Calculated properties

Within r²SCAN, Hg2AgZr3 [No. 65] is found to have a density of 10.43 g/cm3, an energy relative to the most stable decomposition products of 30 meV per atom, a crystal binding energy relative to isolated atoms of 3.65 eV atom⁻¹ and an electronic density of states at the Fermi level N(E_F) of 0.53 per eV per atom.
ordered Ga1.75Al0.25O3 [No. 148] was studied in r2SCAN+rVV10, where its density equals 6.22 g/cm3, its energy relative to the most stable decomposition products equals 10 meV per atom and its crystal binding energy relative to isolated atoms equals 5.25 eV atom⁻¹.
Lu2Ge2Se5 [P-3m1] was studied in r2SCAN+D4, where its density equals 6.54 g/cm3 and its energy relative to the most stable decomposition products equals 109 meV per atom.
Within r²SCAN, BiTi2N [No. 59] is found to have a density of 7.58 g/cm3, an energy relative to the most stable decomposition products of 27 meV per atom, a crystal binding energy relative to isolated atoms of 5.20 eV atom⁻¹ and an electronic density of states at the Fermi level N(E_F) of 0.67 per eV per atom.
TiO5S [No. 85] was studied in r2SCAN+U+rVV10, where its density equals 3.44 g/cm3 and its energy relative to the most stable decomposition products equals 32 meV per atom. Experiment gives TiO5S (phase not stated) a density of 2.96 g/cm³.
Within r²SCAN, AgCuAl2S4 [I-4] is found to have a density of 3.72 g/cm3, an energy relative to the most stable decomposition products of 15 meV per atom and a crystal binding energy relative to isolated atoms of 4.15 eV atom⁻¹.
Ni3YGe3 [No. 129] was studied in r²SCAN, where its density equals 7.67 g/cm3, its energy relative to the most stable decomposition products equals 75 meV per atom, its crystal binding energy relative to isolated atoms equals 4.76 eV atom⁻¹ and its electronic density of states at the Fermi level N(E_F) equals 0.49 per eV per atom.
Within r2SCAN+rVV10, Y2RbAsTe2 [No. 164] is found to have a density of 5.13 g/cm3, an energy relative to the most stable decomposition products of 35 meV per atom and a crystal binding energy relative to isolated atoms of 4.61 eV atom⁻¹.
Within r2SCAN+rVV10, KNbSe2 [P63/mmc] is found to have a density of 5.33 g/cm3, an energy relative to the most stable decomposition products of 7 meV per atom and a crystal binding energy relative to isolated atoms of 4.47 eV atom⁻¹.
Cs2Sb3As3Te [No. 2] was studied in r2SCAN+rVV10, where its density equals 4.40 g/cm3, its energy relative to the most stable decomposition products equals 111 meV per atom and its crystal binding energy relative to isolated atoms equals 2.73 eV atom⁻¹.
Within GGA-PBEsol, Pd3Nb [No. 194] is found to have a density of 11.41 g/cm3, an energy relative to the most stable decomposition products of 26 meV per atom and an electronic density of states at the Fermi level N(E_F) of 0.59 per eV per atom.
Hf2MgO5 [No. 63] was studied in r²SCAN, where its density equals 7.25 g/cm3, its energy relative to the most stable decomposition products equals 47 meV per atom and its crystal binding energy relative to isolated atoms equals 7.16 eV atom⁻¹.
Within r²SCAN, NiScP [No. 62] is found to have a density of 5.39 g/cm3, an energy relative to the most stable decomposition products of -68 meV per atom, a crystal binding energy relative to isolated atoms of 5.30 eV atom⁻¹ and an electronic density of states at the Fermi level N(E_F) of 0.05 per eV per atom.
Within r²SCAN, WSi2N4 [No. 166] is found to have a density of 6.62 g/cm3, an energy relative to the most stable decomposition products of -72 meV per atom and a crystal binding energy relative to isolated atoms of 6.31 eV atom⁻¹.
Fe3As [No. 63] was studied in r²SCAN, where its density equals 7.75 g/cm3, its energy relative to the most stable decomposition products equals 26 meV per atom, its crystal binding energy relative to isolated atoms equals 4.25 eV atom⁻¹ and its electronic density of states at the Fermi level N(E_F) equals 0.45 per eV per atom.
Within r²SCAN, ZnBa2S3 [No. 62] is found to have a density of 4.49 g/cm3, an energy relative to the most stable decomposition products of -16 meV per atom and a crystal binding energy relative to isolated atoms of 4.36 eV atom⁻¹. When it is measured, the density is 4.52 g/cm³ (orthorhombic, calculated from lattice parameters).